DFT results

At the r²SCAN level, a Ga atom (bonded to 4 O; 3.86 Å from the defect) at interstitial H (charge -1; as H on metal; nearest metals Ga at 1.5 Å, Ga at 2.6 Å, Ga at 3.4 Å, Ga at 3.4 Å and Ga at 3.5 Å) in Ga2O3 in the amorphous state (remark: such values missed their lab check; a learned potential made the glass; usually not the lowest form at this charge) shows a ⁷¹Ga C_Q of 25.9 MHz and an EFG asymmetry parameter η of 0.17. According to r²SCAN, a Ga atom (bonded to 4 O; to 5 O without the defect; 2.40 Å from the defect) at an O vacancy (charge +2; the missing O was bonded to 2 In and 2 Ga; nearest metals Ga at 2.3 Å, In at 2.4 Å, Ga at 2.4 Å, In at 2.4 Å and Ga at 3.3 Å) in indium gallium oxide (amorphous, 1 In per 2 Ga) (remark: such values missed their lab check; a learned potential made the glass) has a ⁷¹Ga C_Q of 4.1 MHz and an EFG asymmetry parameter η of 0.59.